Computed values

In3SbP2 (space group No. 119), -0.5% (110) biaxial strain by PET-OMat-S (machine-learned potential) -> lowest ω_opt(Γ) (< 0 if imaginary) 43.25 1/cm
BaGeO2S (space group No. 123) by MACE-MPA-0 (machine-learned potential) -> lowest ω_opt(Γ) (< 0 if imaginary) -295.8 1/cm
Ga2ScN3 (space group No. 8) by PET-MAD-S 1.6 (machine-learned potential) -> lowest ω_opt(Γ) (< 0 if imaginary) 120.2 1/cm
Cu2AgNi (space group No. 123) by EAM (force field) -> lowest ω_opt(Γ) (< 0 if imaginary) 116.0 1/cm
rutile SnO2, -1% (001) biaxial strain by rigid-ion Morse (force field) -> lowest ω_opt(Γ) (< 0 if imaginary) 161.0 1/cm
WMoS2Se2 (space group P-6m2), +3% biaxial strain in the (0001) plane, other dimensions held by GFN1-xTB (tight binding) (remark: doubtful: it relaxed to a cell whose proportions differ from the given one's by over 8%) -> lowest ω_opt(Γ) (< 0 if imaginary) 19.84 1/cm
ordered GaP0.6As0.4 (space group No. 160) by PET-MAD-S 1.6 (machine-learned potential) -> lowest ω_opt(Γ) (< 0 if imaginary) 51.02 1/cm
LaNaPI (space group No. 123) by GGA-PBE -> lowest ω_opt(Γ) (< 0 if imaginary) -66.60 1/cm